Computed values

r2SCAN ΔSCF on r2SCAN+rVV10 geometries predicts that a surface Ta atom (bonded to 10 Ta, and to O of the adsorbate; level with the adsorbate-free surface's top heavy atom; one of 2 alike) beside reacted MeOH (split into CH3O (on Ta) and H (on Ta)) on clean Ta(110) (coverage 0.81 per nm²) (remark: other products may be lower) has a Ta 4f7/2 BE (vs. EF, one-point calibration to experiment) of 22.05 eV, a ΔEB(Ta 4f7/2) relative to the substrate line of 0.49 eV, a Ta 4f7/2 initial-state shift vs. the substrate line of 0.59 eV and a ΔBE_final(Ta 4f7/2) vs. substrate peak of -0.10 eV.
B2GP-PLYP-D3(BJ)//ωB97X-D3(BJ) gives the gas-phase ion-pair formation e⁻ + IrMe(CO) → IrMe⁻ + CO⁺ + e⁻ (remark: not checked against measurements; spin-contaminated) a minimum energy thermochemically required for the reaction at 0 K of 15.49 eV.
ωB97M-V//ωB97X-D3(BJ) gives the gas-phase dissociative electron attachment e⁻ + SiOF(OH) → SiOF + OH⁻ (remark: not checked against measurements) a minimum energy thermochemically required for the reaction at 0 K of 3.61 eV.
r2SCAN-D4//ωB97X-D3(BJ) predicts that the gas-phase electron-impact dissociative ionization e + CHF2CHF → C2HF3⁺ + H + 2e (parent molecule: 1,2,2-trifluoroethyl radical) (remark: not checked against measurements) has a minimum energy thermochemically required for the reaction at 0 K of 11.61 eV.
r2SCAN-D4/SMD//B3LYP-D4 with no outer waters predicts that the formation of the neutral complex [Co(C2H6O7P2)(H2O)4] from [Co(H2O)6]²⁺ and C2H6O7P2²⁻ with release of 2 H2O in aqueous solution (ligand, in any protonation state: 1-hydroxyethane-1,1-diphosphonate) (remark: the same calculation in ωB97M-V/SMD missed its lab check; the method's mean absolute error on like measurements is 8.8 log units) has a log10 of the association constant at 25 °C of 14.4.
r2SCAN ΔSCF on r2SCAN+rVV10 geometries gives a Ti atom (bonded to 4 I, and to 3 O of the surface) of intact adsorbed TiI4 on hydroxylated α-Al2O3(0001) (15.3 bridging OH/nm²) (coverage 0.73 per nm²) (remark: not checked against measurements; less sure for a transition metal in a compound) an initial-state part of the Ti 2p3/2 shift (relative to Ti bonded to 4 I in gaseous titanium tetraiodide) of -0.66 eV.
scalar-relativistic CCSD(T) predicts that an isolated pair of neutral Li and Cl atoms (lowest electronic state found, relative to the separate atoms) (remark: not checked against measurements) has a pair potential V(r) at r = 1.5 Å of -2.070 eV.
PBE0-D3(BJ)/SMD//B3LYP-D4 predicts that the GeH2F-GeH3 + HO2⁻ reaction (aqueous Ge-Ge oxidation, cluster model of Ge) (3 further explicit waters, etchant at 1 mol/L, multistep oxidation) (remark: this method missed its lab check) has a relative Gibbs energy of the pre-reactive complex (25 °C, separated reactants as zero) of 22.1 kJ/mol, a Gibbs activation energy ΔG‡ of TS1 measured from the separate reactants (2 H transfers with formation of the Ge-O bond, 25 °C) of 24.8 kJ/mol, a Gibbs energy of the addition intermediate at 25 °C measured from the isolated reactants of -7.7 kJ/mol, a relative free energy ΔG of transition state 2 (Ge–O formation with rupture of Ge–Ge and O–O) at 25 °C with the separated reactants taken as zero of 64.5 kJ/mol and a Gibbs free energy of the product complex relative to the separated reactants at 25 °C of -355.7 kJ/mol.
r2SCAN+rVV10 predicts that a free-standing brookite TiO2 nanosheet with (001) faces and 6 cation layers (indexed on a 9.2 × 5.4 × 5.1 Å cell, with 1 × (O replaced by 2 F) on each face per 50 Å² cell) (remark: not checked against measurements) has a surface excess stress parallel to the cell edge of length 5.44 Å (positive values indicate tension) of 1.77 N/m, an in-plane surface stress normal to the 5.44 Å lattice vector (positive = tensile) of 0.62 N/m and an unsigned shear surface stress along the cell's 5.44 Å side of 0.79 N/m.
r2SCAN ΔSCF predicts that an N atom (bonded to 5 Ti at 2.01 to 2.24 Å; in the electrode's outer plane) in a stack of TiN(001)/m-ZrO2(010)/TiN(001) stack with 5.5 extra O atoms per nm² (remark: atoms' shifts narrowly missed their lab check; one small model of the interface) has a N 1s BE (vs. EF, calibrated to one measured line) of 396.42 eV and a N 1s binding energy shift relative to the average peak position in the electrode interior of -0.76 eV.
r²SCAN predicts that the Al(310) surface in Fm-3m (15.8 Å slab, with a stepped cut in a cell of 6.31 × 7.98 Å, for the Al atom 1.07 Å below the outermost atom) has a Bader charge of 0.03 e and a closest Al–Al separation of 2.772 Å.
optB88-vdW//rev-vdW-DF2 gives the reaction Sc(CH3CH(CH2)CH3)Cl2* → Sc(CH3C(CH2)CH3)Cl2* + H* on Al/Sc-terminated Al3Sc(111) (remark: this method puts whole depositions too far uphill) an energy change of the surface reaction, each species adsorbed on its own of -0.11 eV.
ωB97M-V//ωB97X-D3(BJ) predicts that the reactant complex of the gas-phase abstraction Al(CH3)2Cl + SiH3 → Al(CH3)2 + SiH3Cl (doublet) (remark: not checked against measurements) has an enthalpy relative to the separated reactants at 298 K of -23.2 kJ/mol.
rev-vdW-DF2//r2SCAN+rVV10 gives the reaction MoCl5 → MoCl5* (between the inhibitors) at a full inhibitor layer of iodoethane (bound by EtI → C2H4* + I* + ½ H2; 2.7 per nm²) on clean W(110) (1.48 nm² cell) (remark: not checked against measurements; the adsorbed precursor is ionized, so this holds only at about one per cell; the inhibitors move aside, over an unknown barrier; the top may be a constrained point on the way into the layer) an activation barrier from the adsorbed state of 0.14 eV.
RPBE on rescaled r2SCAN geometries gives the bound vacancy–oxygen pair in Nb in Im-3m (O next to 5 Nb) (remark: not checked against measurements) a binding energy of interstitial oxygen to the vacancy excluding ZPE (positive for attraction) of 0.81 eV and a zero-point-corrected vacancy binding energy E_bind of interstitial O (ZPE from r2SCAN, positive when binding is favorable) of 0.81 eV.
r²SCAN predicts that an H atom (of a hydroxyl; nearest O at 0.980 and 1.94 Å; its O has In at 2.16 Å (which has 5 O), In at 2.27 Å (6 O)) at interstitial H (charge -1; as a hydroxyl; nearest metals In at 2.7 Å, In at 2.7 Å, In at 2.9 Å, In at 3.0 Å and Ga at 3.0 Å) in amorphous 3:1:1 indium-gallium-zinc oxide (remark: such values missed their lab check, which had only other elements; a learned potential made the glass; metals trap two of the electrons, and in HSE06 such forms are almost never as stable as charge +1) has a ²H quadrupole coupling constant C_Q of 0.251 MHz and an EFG tensor asymmetry of 0.01.
HSE06+rVV10 on r2SCAN+rVV10 geometries predicts that one Rh atom on a substrate-free InSe single layer with an isolated Se vacancy in the uppermost Se plane (remark: not checked against measurements) has an out-of-plane migration barrier through the layer, starting at the deepest site of 3.23 eV.
HSE06 on r2SCAN geometries predicts that an In atom (bonded to 5 O; to 6 O without the defect; 2.35 Å from the defect) at an O vacancy (charge 0; the missing O was bonded to 2 In, 1 Ga and 1 Zn; nearest metals In at 2.1 Å, Zn at 2.2 Å, In at 2.3 Å, Ga at 2.4 Å and Zn at 3.3 Å) in a-InGaZnO4 (remark: such values missed their lab check, which had only other elements; a learned potential made the glass) has a quadrupole coupling constant C_Q of ¹¹⁵In of 199 MHz.
RPBE//rev-vdW-DF2 gives the reaction MoCl4* → MoCl3* + Cl* on Si-terminated hexagonal MoSi2(10-11) (remark: this method puts whole depositions too far uphill; the surface itself rearranges) an energy change of the surface reaction, each species adsorbed on its own of -0.85 eV.
LAK on r2SCAN geometries predicts that an O atom (bonded to 4 In; 2.41 Å from the defect) at an O vacancy (charge +2; the missing O was bonded to 3 In and 1 Zn; nearest metals In at 2.2 Å, In at 2.2 Å, In at 2.4 Å, Zn at 2.9 Å and In at 3.6 Å) in amorphous In-Ga-Zn oxide (In:Ga:Zn = 2:1:1) (remark: such values missed their lab check; a learned potential made the glass; includes a lasting rearrangement of the glass) has a ¹⁷O quadrupolar coupling constant C_Q of 3.83 MHz.
rev-vdW-DF2 gives a 5-layer stack of BN in Ab Ca Bc Ca Ab stacking (sites lettered from the bottom, anions in capitals) (remark: not checked against measurements) a lattice constant (fixed at the monolayer value) of 2.509 Å, a layer-layer binding energy per vdW interface of 21.32 meV/Å², an electrostatic potential difference (vacuum above minus vacuum below) of 0.0 mV and an out-of-plane 2D polarisation (positive upwards) of 0.000 pC/m.
B2GP-PLYP-D3(BJ)//ωB97X-D3(BJ) predicts that dissociative electron attachment to gas-phase Si(GeH3)F3 yielding Si(GeH3)F2⁻ + F (remark: not checked against measurements) has a minimum energy thermochemically required for the reaction at 0 K of 4.74 eV.
r2SCAN+rVV10 predicts that one HF molecule in H-free amorphous silicon oxycarbide with 9 at.% C (Si42C10O64 model) (at one cell's lowest site, centred 2.51 Å from the nearest atom of the undisturbed glass, closest contact H to O 1.59 Å, at rest) (remark: the glass is a bond-switching model; for the intact gas, which may also react with the glass) has a net Bader charge on the molecule of -0.04 e, an intramolecular bond length of 0.965 Å, a maximum atomic displacement of the glass of 0.07 Å and a distortion energy of the glass matrix of 0.10 eV.
r2SCAN ΔSCF predicts that hydrogen at an interstitial site adjacent to substitutional tin on the hafnium site in baddeleyite-type HfO2 (charge +1, atom: Sn with 7 O at 2.02 to 2.35 Å, part of the defect) (remark: such values missed their lab check, which had only other elements) has a Sn 3d binding energy minus that of tin substituting for hafnium in charge state 0 of 0.43 eV, an initial-state contribution to the Sn 3d core-level shift relative to substitutional Sn on the Hf site in charge state 0 of 0.43 eV and a core-hole screening contribution to the Sn 3d binding-energy shift with respect to substitutional Sn_Hf with charge 0 of 0.00 eV.